Calculated properties

DFT (r2SCAN) predicts that Ga$_2$IrRuY (I$\bar{4}$m2, no. 119) has a nearest neighbours (Ir–Ga) of 2.44 Å, a nearest neighbours (Ru–Ga) of 2.44 Å and a nearest neighbours (Y–Ru) of 3.21 Å.

DFT (r2SCAN) predicts that CuF$_4$Rb$_2$ (Cmce, no. 64) has a nearest neighbours (Cu–F) of 1.91 Å and a nearest neighbours (Rb–F) of 2.81 Å.

r2SCAN+rVV10 gives C15H20N2O2 (C2) a nearest neighbours (H–O) of 0.97 Å, a nearest neighbours (H–N) of 1.01 Å, a nearest neighbours (C–H) of 1.08 Å, a nearest neighbours (C–O) of 1.27 Å, a nearest neighbours (C–C) of 1.33 Å and a nearest neighbours (C–N) of 1.36 Å.

DFT (r2SCAN) gives AlGeTa$_4$ (P4/mcc, no. 124) a nearest neighbours (Al–Al) of 2.58 Å, a nearest neighbours (Ge–Ge) of 2.58 Å and a nearest neighbours (Ta–Ge) of 2.67 Å.

DFT (r2SCAN) gives IO$_{12}$Sm$_6$ (R$\bar{3}$, no. 148) a nearest neighbours (I–O) of 2.03 Å and a nearest neighbours (Sm–O) of 2.27 Å.

r2SCAN+U gives AgCuF$_4$ (I4/mcm, no. 140) a nearest neighbours (Cu–F) of 1.88 Å and a nearest neighbours (Ag–F) of 2.34 Å.

DFT (r2SCAN) gives MgTiIn2 (P4/mmm) a nearest neighbours (Ti–In) of 3.03 Å and a nearest neighbours (Mg–Mg) of 3.06 Å.

DFT (r2SCAN) predicts that Al$_8$NiSc$_2$ (P4/mmm, no. 123) has a nearest neighbours (Ni–Al) of 2.44 Å, a nearest neighbours (Al–Al) of 2.64 Å and a nearest neighbours (Sc–Al) of 2.87 Å.